Computed values

DD-RSH-CAM gives the point defect Mo<sub>i</sub> in zinc-blende aluminum monophosphide a Mo–Al nearest-neighbour bond length for charge +3 of 2.63 angstrom, a Mo–Al nearest-neighbour bond length for charge +2 of 2.52 angstrom, a Mo–Al nearest-neighbour bond length for charge +1 of 2.50 angstrom and a Mo–Al nearest-neighbour bond length for charge 0 of 2.48 angstrom.